loss of CO from adsorbed Ni(CO)4, giving Ni(CO)3* and CO*, on Si-terminated NiSi2(111) already carrying 5.2 CO per nm² (1.15 nm² cell) was studied in rev-vdW-DF2 (remark: this method missed its lab check on clean surfaces' barriers; the surface itself rearranges), where its activation barrier from the adsorbed reactant equals 0.47 eV and its energy of the transition state less that on the clean surface, both relative to the gas equals -0.10 eV. C on O's site next to F on O's site in alpha-Al2O3 [R-3c] (in its lowest form at each charge) was studied in DD-r²SCAN (remark: the spin is unsure; the supercell may bias an open shell's anisotropy; not checked against measurements), where its slope of the formation energy with tensile biaxial strain in the (001) plane (charge +1, Fermi level at the valence band top) equals -61 meV/%, its slope of the formation energy with tensile strain under uniaxial stress along [100] (charge +1, Fermi level at the valence band top, minimum over orientations) equals -26 meV/% and its slope of the formation energy with tensile strain under uniaxial stress along [100] (charge +1, Fermi level at the valence band top, maximum over orientations) equals -17 meV/%. Within r²SCAN molecular dynamics, the recoil ejection of HfCl(OH2) from the surface of amorphous HfO2 with 6.7 OH per nm², then modified (added HCl: 3.3 per nm²) (kick along the outward normal to the group fragment of 1 Hf, 1 Cl, 1 O and 2 H as a whole, which has 5 Hf-O bonds to the surface and whose Hf lies 2.37 Å below the highest atom, 1.19 nm² cell at 0 K, one trajectory after a recoil of 11.6 eV, the departing fragment being the kicked atoms with any ligands that hung on them, less any that have broken away) (remark: may be off, as the trajectory didn't conserve energy well; a learned potential made the glass) is found to have a rise of the departing fragment (at 17.8 fs) of 0.53 Å, a rise of the departing fragment (at 37.3 fs) of 1.03 Å, a rise of the departing fragment (at 61.3 fs) of 1.50 Å, a rise of the departing fragment (at 94.3 fs) of 2.01 Å, a rise of the departing fragment (at 140.8 fs) of 2.50 Å and a rise of the departing fragment (at 206.8 fs) of 3.00 Å. An H atom (neighbours In at 1.73 Å (which has 4 O); nearest O at 2.27 and 2.79 Å) at an O vacancy with one H 4.3 Å away (charge +1; as H on metal; the missing O was bonded to 3 Ga and 1 Zn; the metals nearest to the vacant site are Ga at 2.1 Å, Zn at 2.2 Å, Ga at 2.4 Å, Ga at 2.5 Å and Ga at 3.1 Å) in underdense amorphous InGaZnO4 of density 5.53 g/cm³ was studied in r2SCAN (remark: such values missed their lab check, which had only other elements; a learned potential made the glass; the structure isn't a minimum in HSE06), where its quadrupole coupling C_Q of ²H equals 0.053 MHz and its field-gradient asymmetry η equals 0.05. S on O's site next to Zr on Si's site in α-quartz SiO2 [P3221] (charge -1, spin 1/2, about C1 symmetry, nucleus: O with 2 Si at 1.61 to 1.62 Å, 3.49 Å from the atom with the most spin) was studied in HSE06, where its principal ¹⁷O hyperfine value (smallest in size) equals -10.6 MHz, its principal ¹⁷O hyperfine value (middle in size) equals -10.7 MHz, its principal ¹⁷O hyperfine value (largest in size) equals -13.2 MHz and its core-polarization part of the isotropic ¹⁷O hyperfine coupling equals 0.29 MHz. the reaction Ni(EtCp)2(g) + 39/5 H2(g) → Ni(s) + 28/5 C2H4(g) + 14/5 CH4(g) was studied in ωB97M(2) with measured sublimation enthalpies (remark: the same calculation in ωB97M-V missed its lab check), where its reaction enthalpy at 298 K equals -0.57 eV. the reaction Ir(EtCp)(cod)* → Ir(cyclo[C(CHCH3)CHCHCHCH])(cod)* + H* on Ir(211) (cod: 1,5-cyclooctadiene) was studied in harmonic transition-state theory on optB88-vdW//rev-vdW-DF2 (remark: the same calculation in rev-vdW-DF2 missed its lab check on barriers; an adsorbate's ring lies on the surface, and has nearly left its metal), where its log10 of the forward rate constant in s⁻¹ (200 °C) equals 5.7, its log10 of the forward rate constant in s⁻¹ (300 °C) equals 7.1, its log10 of the forward rate constant in s⁻¹ (400 °C) equals 8.0 and its log10 of the backward rate constant in s⁻¹ (300 °C, per site at unit coverages) equals -4.3. B trapped at a vacancy of Zr in ZrN [Fm-3m] (B next to 3 N, including the vacancy's formation, B taken from B2H6 with release of H2, removed Zr referred to the pure element) was studied in r2SCAN (remark: not checked against measurements), where its solution energy (without zero-point energy) equals 4.92 eV and its solution energy (with zero-point energy) equals 4.62 eV.